DFT results

We ran SevenNet-l3i5 (machine-learned potential) on AlIrMnTa (F4̄3m) and found that its lowest optical phonon at the zone centre (negative if imaginary) is 68.08 cm⁻¹. When ordered Ge₀.₅Si₀.₅P (Cm) is calculated with PET-OMat-S+D3(BJ) (machine-learned potential), the lowest optical phonon at the zone centre (negative if imaginary) is 71.30 cm⁻¹. We ran PET-MAD-S 1.6+D3(BJ) (machine-learned potential) on CaCdI₄ (P2/m) and found that its lowest optical phonon at the zone centre (negative if imaginary) is 45.78 cm⁻¹. We ran GGA-PBEsol on O₄RuW (Cmmm) and found that its lowest optical phonon at the zone centre (negative if imaginary) is 131.2 cm⁻¹.